At the HSE06 level, a neutral W-on-Mo antisite (W(Mo)) (site 2 of 3) in orthorhombic Mo₅W₇ [Cmmm, #65] (Mo-rich case, periodic cell with 24 atoms) (remark: doubtful: it includes the strain energy of another functional's geometry) shows a formation enthalpy of -0.03 eV.
According to r2SCAN+D3(BJ), a neutral K-site vacancy (V(K)) in rhombohedral AuK₃Se₂ [R3̄c, #167] (relative to the pure elements, supercell of 24 atoms) (remark: doubtful: it includes the strain energy of another functional's geometry) has a formation enthalpy of 3.36 eV.
At the PBEsol level, a neutral Ni-site vacancy (V(Ni)) (site 2 of 2) in tetragonal Cu₃Ni₄ [I4/mmm, #139] (Cu-rich case, periodic cell with 35 atoms) shows a formation enthalpy of 1.56 eV.
At the rev-vdW-DF2 level, a neutral Se-site vacancy (V(Se)) (site 2 of 3) in monoclinic Pt₂Se₃ [C2/m, #12] (Se-rich case, periodic cell with 30 atoms) shows a formation enthalpy of 2.06 eV.